First-principles data

amorphous Al2O3 bearing 7.2 OH groups per square nanometer, C atom (bonded to H, C and N; 1.0 Å above the adsorbate-free surface's top heavy atom) of intact adsorbed imidazole, surface coverage 0.90 nm⁻² | HSE06 ΔSCF on r2SCAN+rVV10 geometries (remark: one small patch, and a learned potential made the glass; the surface is metastable, as it has a lower form) | core-level C 1s binding energy (from the vacuum level of the adsorbate-free surface, calibrated to one measured line) 291.55 eV
α-cristobalite SiO2(101) with 4.9 single silanols per nm², C atom (in C2H7Si; bonded to 3 H and Si; one of 2 alike) of the adsorbed product of the step O-SiMe2(NMe2)* → O-SiHMe2* + MeN=CH2 (earlier: SiMe2(NMe2)2 binds at O-H and loses NMe2 as HNMe2), coverage 0.61 per nm² | r2SCAN ΔSCF on r2SCAN+rVV10 geometries (remark: its lab check passed, but had no case like this; the product may have lower forms) | core-level C 1s binding energy (from the vacuum level of the adsorbate-free surface, calibrated to one measured line) 289.88 eV
amorphous HfO2 with 6.7 OH per nm², C atom (bonded to H, O and 2 C) of intact adsorbed AlMe2(OiPr), coverage 0.84 per nm² | PBEsol ΔSCF on r2SCAN+rVV10 geometries (remark: its lab check passed, but had no case like this; one small patch, and a learned potential made the glass) | core-level C 1s binding energy (from the vacuum level of the adsorbate-free surface, calibrated to one measured line) 290.75 eV
bare Ru(0001) slab, C atom (bonded to 3 H and C) of intact adsorbed MeCHO, surface coverage 0.99 nm⁻² | PBEsol ΔSCF on r2SCAN+rVV10 geometries (remark: at best metastable, as a reacted form is lower) | core-level C 1s binding energy (from the Fermi level, calibrated to one measured line) 284.49 eV